Calculated properties

## PdTl₂F₃Br (space group Amm2, orthorhombic), +4.5% [001]/[100] shear strain
HSE results
remark: doubtful
direction-averaged hole mass m_h (harmonic mean): 1.358 m_0

## PbBa₂S₃ (space group P-3m1, trigonal)
GGA-PBEsol results
electron band mass: 0.34 m_0

## In₃Zr₅ (space group Cmmm, orthorhombic)
r²SCAN+SOC results
DOS within ~0.2 eV of E_F: 0.847 states/eV per atom

## Cu₂LuLaCa₂Se₆ (space group Pm, monoclinic)
HSE results
mass density: 5.541 g/cm3
average nearest-neighbor distance ⟨d_NN⟩: 2.709 Å
unit-cell edge length a: 8.411 Å
unit-cell edge length b: 4.038 Å
unit-cell edge length c: 8.962 Å
lattice parameter β (conventional cell): 101.6 degrees